DFT results

## gas-phase oxidative addition Rh(EtCp) + Cl2 → Rh(EtCp)Cl2
ωB97X-D3(BJ) results
Hirshfeld charge on the Rh in the first reactant: 0.23 e
Cl-Cl distance (reacting bond in the second reactant): 1.98 Å
Cl-Cl Mayer bond order (reacting bond in the second reactant): 1.10
Hirshfeld charge on the Cl at the reaction site in the second reactant: 0 e